First-principles data

## Mo3Si in Pm-3n, Cr3Si-type structure, in tension along [100], other stresses relaxed
r²SCAN results
lateral strain ε_lat parallel to [010] at 15% axial extension: -2.8 %
lateral strain ε_lat parallel to [010] at 17.5% axial extension: -3.2 %

## aluminum phosphide (AlP) in F-43m, no. 216, tensile loading in the [110] direction, uniaxial stress state
r²SCAN results
lateral strain ε_lat parallel to [001] at 30% axial extension: -20.6 %

## RuSi in Pm-3m, under a constant hydrostatic tension of 2 GPa, in tension along [111], other stresses relaxed, stress and strain counted from the hydrostatic state
r²SCAN results
lateral strain ε_lat parallel to [1-10] at 1% axial extension: -0.4 %
lateral strain ε_lat parallel to [1-10] at 2.5% axial extension: -0.9 %
lateral strain ε_lat parallel to [1-10] at 5% axial extension: -1.6 %

## gallium arsenide (GaAs) in F-43m, no. 216, ordered alloy formed by replacing 1 out of every 8 As atoms with Te, F-43m Ga8As7Te cell, zero net charge, [111] tensile loading, transverse and shear stresses relaxed
r²SCAN results
lateral strain ε_lat parallel to [1-10] at 1% axial extension: -0.4 %
lateral strain ε_lat parallel to [1-10] at 2.5% axial extension: -0.7 %
lateral strain ε_lat parallel to [1-10] at 5% axial extension: -1.2 %
lateral strain ε_lat parallel to [1-10] at 7.5% axial extension: -1.5 %
lateral strain ε_lat parallel to [1-10] at 10% axial extension: -1.8 %
lateral strain ε_lat parallel to [1-10] at 12.5% axial extension: -2.1 %